First-principles data

aqueous-phase [Ce(C4H4O6)(H2O)6]2+, square antiprismatic, singlet, ligand bound by 1 alcohol O and 1 carboxyl O, protonated at alcohol O and carboxyl O; ligand, in any protonation state: L-tartrate by ωB97M-V/SMD//B3LYP-D4 with no outer waters → Wiberg bond order from Ce to the ligand's alcohol O 1.25, Wiberg bond index between Ce and the carboxyl O of the ligand 0.61, smallest Wiberg bond order among the Ce–OH2 bonds 0.36, maximum cerium–water bond order (Wiberg) 0.42